DFT results

beta-O7Si2Y2, +3% isotropic strain within the (001) plane by PBEsol -> direction-averaged hole mass m_h (harmonic mean) 2.021 mₑ, E_strained − E_unstrained 14.24 meV atom⁻¹, average of the two in-plane principal stresses (tension taken as positive) 5.839 GPa
Ga2AlN3 in P3m1, +0.75% biaxial strain in the (0001) plane by PBEsol -> direction-averaged hole mass m_h (harmonic mean) 0.613 mₑ, E_strained − E_unstrained 1.613 meV atom⁻¹, average of the two in-plane principal stresses (tension taken as positive) 3.204 GPa
CSi in P3m1, ε_[0001] = +3%, uniaxial by GFN1-xTB (tight binding) -> direction-averaged hole mass m_h (harmonic mean) 0.905 mₑ, E_strained − E_unstrained 13.00 meV atom⁻¹, uniaxial normal stress (compression negative) 12.12 GPa; vs experimental value: unstrained CSi (phase not stated): hole mass = 1 m_e
Ge2N2O in Cc, ε_[010] = +1%, uniaxial by optB86b-vdW -> direction-averaged hole mass m_h (harmonic mean) 1.868 mₑ
ordered InSe0.5S0.5 in P-6m2 by LDA (VWN) -> direction-averaged hole mass m_h (harmonic mean) 0.113 mₑ
ordered Ga0.75Al0.25N in Amm2, +2% axial strain along [010] at fixed cross-section by PBE -> direction-averaged hole mass m_h (harmonic mean) 0.450 mₑ
CaGeSr in Pnma by PBE -> direction-averaged hole mass m_h (harmonic mean) 0.396 mₑ
vacancy-ordered double perovskite Cl6Cs2Ti by TPSS (remark: doubtful) -> direction-averaged hole mass m_h (harmonic mean) 2.160 mₑ
TaNb2PO10 in Pm by TPSS -> direction-averaged hole mass m_h (harmonic mean) 1.910 mₑ
ordered BaHf0.5Zr0.5O3 in P4/mmm, -2.4% biaxial strain parallel to (110), zero out-of-plane strain by SCAN (remark: doubtful) -> direction-averaged hole mass m_h (harmonic mean) 1.269 mₑ
Al3Ga3PSb5 in P3m1 by PBE (remark: doubtful: the gap is so narrow that the bands may be inverted) -> direction-averaged hole mass m_h (harmonic mean) 0.128 mₑ
As2STe2, two-dimensional structure by PBEsol (remark: doubtful) -> direction-averaged hole mass m_h (harmonic mean) 0.387 mₑ